Computed values

| Crystal | Symmetry | Case | Method | Remark | Result |
|---|---|---|---|---|---|
| Nb2Mo3Si10 | Fmmm, #69 | - | PET-OMat-S (machine-learned potential) | without LO-TO splitting | highest-frequency Γ mode without LO–TO splitting 396 1/cm |
| SrCa2Zn2 | P4/mbm | Cd substituting for Zn, 1 in 12 | DFT-r2SCAN | - | lattice constant a 8.231 Å; c-axis lattice parameter 4.537 Å; average distance from the dopant atom to the nearest neighboring atom 2.759 Å; per-atom volume change ΔV/V0 0.938 % |
| BaHfP2 | R-3m | (11-20) surface, 9.7 Å film | mTASK | - | valence band maximum below the vacuum level 2.7 eV |
| BaSrCoWO6 | F-43m, #216 | neutral Sr(Ba), 40-atom simulation cell | DFT-r2SCAN | not the ground state | average outward breathing displacement of the defect's nearest neighbours -0.034 Å; maximum host-atom displacement 0.170 Å |
| ordered In0.875Ga0.125Se | Cm, #8 | 2D sheet, 2-layer slab | r2SCAN+D3(BJ)-ATM | - | directional harmonic mean hole mass ⟨1/mh*⟩⁻¹ 2.938 m_e |
| (110)-oriented rutile molybdenum(IV) oxide surface | P42/mnm, #136 | 6.9 Å thick film | DFT-r2SCAN | - | mean distance to the closest neighbouring atom 1.921 Å; film thickness measured between the outermost atomic centers 6.903 Å; minimum atomic pair distance r_min 1.824 Å |
| Ti2CoGa3 | P63/mmc | - | DFT-PBEsol | - | elastic tensor component C13 90.74 GPa; elastic tensor component C33 289.6 GPa; elastic tensor component C44 108.1 GPa; maximum site-projected spin moment 0.614 μB; ν_VRH 0.233; longitudinal sound speed in the polycrystalline material 6.226 km s⁻¹ |
| Ti2TaBi | - | (110) film, about 12 Å thick, with Sb for the outermost Bi | DFT-r2SCAN | - | average DOS within approximately ±0.2 eV of the Fermi level 0.785 states/eV per atom |